Calculations on Hf0.5Zr0.5O2, polar orthorhombic phase (Pca21) ((011) film, -2% epitaxial strain, one Hf16Zr16O64 SQS supercell) with r2SCAN+rVV10 yield a mean polar displacement of the anions from their fluorite sites of 0.296 Å.
With r2SCAN+rVV10, we obtain for polar orthorhombic (Pca21) Hf0.5Zr0.5O2 with Zn on 3.12% of the cation sites and compensating vacancies on 1.56% of the O sites ((001) film, 0% epitaxial strain, one Zr16Hf15ZnO63 SQS supercell) a mean polar displacement of the anions from their fluorite sites of 0.271 Å.